First-principles data

Calculations on LiAsH6 (R-3, rhombohedral) with PBEsol yield an E_form of 0.25 eV atom⁻¹.

With r2SCAN, we obtain for lithium niobite (LiNbO2) (P63/mmc, hexagonal) an orientationally averaged effective hole mass (harmonic average) of 0.632 m₀.

Calculations on TiHfC2 (P4/mmm, tetragonal) with PBE yield a mean atomic volume of 11.5 Å^3/atom.

Calculations on half-Heusler lithium zinc arsenide (-3% biaxial strain in the (001) plane, other dimensions held) with TPSS yield a strain energy of 20.64 meV per atom and a mean in-plane stress σ∥ (positive = tensile) of -4.860 GPa.